clean monoclinic HfO2(-111) slab, Cl atom (bonded to Hf of the surface) of the adsorbed product of the step HfCl4 → HfCl3* + Cl*, surface coverage 0.76 nm⁻² / PBEsol ΔSCF on r²SCAN+rVV10 geometries (remark: its lab check passed, but had no case like this; the product may have lower forms) / Cl 2p3/2 XPS binding energy referred to the vacuum level of the surface before adsorption and calibrated to a single measured peak 202.68 eV
α-cristobalite SiO2(101) with 4.9 single silanols per nm², Cl atom (in Cl2H2MoO2; bonded to Mo; accepting 2 H bonds from O) of the adsorbed product of the step O-MoCl3(OH)* + H2O → O-MoCl2(OH)2* + HCl (earlier: MoCl5 binds at O-H and loses Cl as HCl, then H2O replaces the grafted group's Cl with OH, releasing HCl), coverage 0.61 per nm² / PBEsol ΔSCF on r²SCAN+rVV10 geometries (remark: its lab check passed, but had no case like this; the product may have lower forms) / Cl 2p3/2 XPS binding energy referred to the vacuum level of the surface before adsorption and calibrated to a single measured peak 204.63 eV
pristine NiAl(110), Cl atom (bonded to In, and to Al of the surface; one of 2 alike) of intact adsorbed InCl3, surface coverage 1.08 nm⁻² / PBEsol ΔSCF on r²SCAN+rVV10 geometries (remark: its lab check passed, but had no case like this) / Cl 2p3/2 binding energy (referenced to the Fermi level, calibrated to one measured line) 198.34 eV
clean rutile TiO2(110) surface, Cl atom (in Cl3Hf; bonded to Hf) of the adsorbed product of the step HfCl4 → HfCl3* + Cl*, surface coverage 0.87 nm⁻² / PBEsol ΔSCF on r²SCAN+rVV10 geometries (remark: its lab check passed, but had no case like this; the product may have lower forms) / Cl 2p3/2 XPS binding energy referred to the vacuum level of the surface before adsorption and calibrated to a single measured peak 204.31 eV